| crystal | symmetry | experimental value | method | formation energy from the elements [eV per atom] |
|---|---|---|---|---|
| TlCoO2 | P21/m | - | r2SCAN+U | -0.99 |
| Tl4CdI6 | P4/mnc | - | r2SCAN+rVV10 | -0.74 |
| BaMgGeBi | I4/mmm | - | r2SCAN+rVV10 | -0.51 |
| Cs2GeO3 | Cmcm | - | DFT-r2SCAN | -1.86 |
| ZrNbTc2 | Fm-3m | - | DFT-r2SCAN | -0.43 |
| KBrO3 | R3m | formation enthalpy = -86.1 kcal/mol, or -0.7467 eV/atom (298 K) | DFT-HSE06 | -0.55 |
| Tl2CaO4 | Cmcm | - | DFT-r2SCAN | -1.49 |
| Na2SrIn2O5 | Cm | - | DFT-HSE06 | -1.84 |
| LaIn3 | Pm-3m | formation enthalpy = -49.94 kcal/mol (AuCu3 type, 298 K, DTA) | DFT-r2SCAN | -0.59 |
| delafossite CuGaO2 | R-3m | - | DFT-HSE06 | -1.43 |
| MnBr3 | P31 | - | r2SCAN+rVV10 | -0.89 |
| BaAuPb3 | C2/m | - | DFT-r2SCAN | -0.44 |
| PbPd(CO3)2 | P-1 | - | DFT-r2SCAN | -1.21 |
| Tl3SbS3 | R3m | - | DFT-r2SCAN | -0.38 |
| CaMgIn | Pnma | - | DFT-r2SCAN | -0.41 |
| AgIn3 | Pm-3m | - | DFT-r2SCAN | 0.05 |
| RbTeO3 | Fm-3m | - | DFT-HSE06 | -1.09 |
| Co3MnO4 | I4/mmm | - | r2SCAN+U | -1.41 |
| K2BeSnS4 | I-42m | - | r2SCAN+rVV10 | -1.09 |
| antiperovskite Sc3SnC | - | - | DFT-PBE | -0.80 |
| K3InSiS4 | P21 | - | DFT-r2SCAN | -1.16 |
| Rh2O3 | R-3c | Rh2O3 (phase not stated): formation enthalpy = -91.5 kcal/mol (298 K) | DFT-HSE06 | -0.88 |
| Cs8Au3 | Pm-3m | - | DFT-r2SCAN | -0.18 |
| Ba5Zn3Al2Bi | P-6m2 | - | DFT-PBEsol | -0.40 |